First-principles data

We ran PBEsol on ZnSrS2O8 (P-3) and found that its elastic constant C13 is 33.66 GPa, its elastic constant C33 is 91.42 GPa, its elastic constant C44 is 32.11 GPa, its Poisson's ratio ν_H in the Hill approximation is 0.211, its speed of sound (longitudinal, polycrystalline) is 4.656 km s⁻¹ and its transverse sound velocity v_t of the polycrystalline aggregate is 2.817 km s⁻¹.
When AlCuMg2Te4 (I-42m) is calculated with PBEsol, the elastic constant C13 is 38.23 GPa, the elastic constant C33 is 62.89 GPa, the elastic constant C44 is 19.87 GPa, the Poisson's ratio ν_H in the Hill approximation is 0.341, the speed of sound (longitudinal, polycrystalline) is 3.855 km s⁻¹ and the transverse sound velocity v_t of the polycrystalline aggregate is 1.893 km s⁻¹.
We ran r2SCAN+rVV10 on CdCo3Ca2 (R-3m) and found that its elastic constant C13 is 39.08 GPa, its elastic constant C33 is 117.4 GPa, its elastic constant C44 is 22.81 GPa, its max. atomic spin moment m_s is 1.651 μB, its element-resolved orbital moment for the most magnetic element is 0.089 μB and its Poisson's ratio ν_H in the Hill approximation is 0.307.
When Ni2TaAl (P4/mmm) is calculated with PBEsol, the elastic constant C13 is 162.1 GPa, the elastic constant C33 is 278.9 GPa, the elastic constant C44 is 133.1 GPa, the Poisson's ratio ν_H in the Hill approximation is 0.315, the speed of sound (longitudinal, polycrystalline) is 5.427 km s⁻¹ and the transverse sound velocity v_t of the polycrystalline aggregate is 2.822 km s⁻¹.
When SnNa2MgTe4 (I-4) is calculated with r²SCAN (remark: doubtful: it relaxed to a cell whose proportions differ from the given one's by over 8%), the elastic constant C13 is 18.85 GPa, the elastic constant C33 is 16.37 GPa, the elastic constant C44 is 10.08 GPa, the Poisson's ratio ν_H in the Hill approximation is 0.371, the speed of sound (longitudinal, polycrystalline) is 2.591 km s⁻¹ and the transverse sound velocity v_t of the polycrystalline aggregate is 1.175 km s⁻¹.
We ran PBEsol on GaCoU (P-62m) and found that its elastic constant C13 is 132.2 GPa, its elastic constant C33 is 282.8 GPa, its elastic constant C44 is 82.84 GPa, its max. atomic spin moment m_s is 0.983 μB, its Poisson's ratio ν_H in the Hill approximation is 0.335 and its speed of sound (longitudinal, polycrystalline) is 4.189 km s⁻¹.
When CoTiZrSi2 (I-4m2) is calculated with r²SCAN, the elastic constant C13 is 105.1 GPa, the elastic constant C33 is 259.6 GPa, the elastic constant C44 is 59.79 GPa, the max. atomic spin moment m_s is 1.227 μB, the Poisson's ratio ν_H in the Hill approximation is 0.321 and the speed of sound (longitudinal, polycrystalline) is 6.517 km s⁻¹.
We ran PBEsol on AsSeF (P63mc) and found that its elastic constant C13 is 11.67 GPa, its elastic constant C33 is 17.61 GPa, its elastic constant C44 is 5.18 GPa and its Poisson's ratio ν_H in the Hill approximation is 0.259.
When HfLu2SrO6 (R-3) (lattice parameters set to SrLa2HfO6 values) is calculated with r²SCAN, the elastic constant C13 is 24.02 GPa, the elastic constant C33 is 167.3 GPa, the elastic constant C44 is 43.04 GPa, the Poisson's ratio ν_H in the Hill approximation is 0.225, the speed of sound (longitudinal, polycrystalline) is 4.669 km s⁻¹ and the transverse sound velocity v_t of the polycrystalline aggregate is 2.783 km s⁻¹.
When SnRb2Se2O8 (R-3m) is calculated with PBEsol, the elastic constant C13 is 23.98 GPa, the elastic constant C33 is 71.85 GPa, the elastic constant C44 is 18.39 GPa, the Poisson's ratio ν_H in the Hill approximation is 0.299, the speed of sound (longitudinal, polycrystalline) is 3.770 km s⁻¹ and the transverse sound velocity v_t of the polycrystalline aggregate is 2.020 km s⁻¹.
When Y2PdMn3Ga4 (P-4m2) is calculated with PBEsol, the elastic constant C13 is 88.69 GPa, the elastic constant C33 is 141.3 GPa, the elastic constant C44 is 46.42 GPa, the max. atomic spin moment m_s is 3.247 μB, the Poisson's ratio ν_H in the Hill approximation is 0.347 and the speed of sound (longitudinal, polycrystalline) is 4.492 km s⁻¹.
When BaHOI (P63mc) is calculated with r²SCAN, the elastic constant C13 is 12.18 GPa, the elastic constant C33 is 56.36 GPa, the elastic constant C44 is 4.16 GPa, the Poisson's ratio ν_H in the Hill approximation is 0.351, the speed of sound (longitudinal, polycrystalline) is 2.981 km s⁻¹ and the transverse sound velocity v_t of the polycrystalline aggregate is 1.430 km s⁻¹.
We ran PBEsol on BaSiN2 (I-42d) and found that its elastic constant C13 is 114.4 GPa, its elastic constant C33 is 151.7 GPa, its elastic constant C44 is 40.73 GPa, its Poisson's ratio ν_H in the Hill approximation is 0.354, its speed of sound (longitudinal, polycrystalline) is 5.951 km s⁻¹ and its transverse sound velocity v_t of the polycrystalline aggregate is 2.825 km s⁻¹.
When AgLuS2 (R-3m) is calculated with PBEsol, the elastic constant C13 is 59.72 GPa, the elastic constant C33 is 91.84 GPa, the elastic constant C44 is 5.24 GPa and the Poisson's ratio ν_H in the Hill approximation is 0.400.
When MoW3S7Te (P3m1) is calculated with GFN1-xTB (tight binding) (remark: doubtful: it relaxed to a cell whose proportions differ from the given one's by over 8%), the elastic constant C13 is 16.27 GPa, the elastic constant C33 is 103.6 GPa, the elastic constant C44 is 13.01 GPa and the Poisson's ratio ν_H in the Hill approximation is 0.254.
We ran PBEsol on FeBi2TiO6 (R3) and found that its elastic constant C13 is 75.20 GPa, its elastic constant C33 is 107.9 GPa, its elastic constant C44 is 31.64 GPa, its max. atomic spin moment m_s is 3.408 μB, its Poisson's ratio ν_H in the Hill approximation is 0.379 and its speed of sound (longitudinal, polycrystalline) is 4.163 km s⁻¹.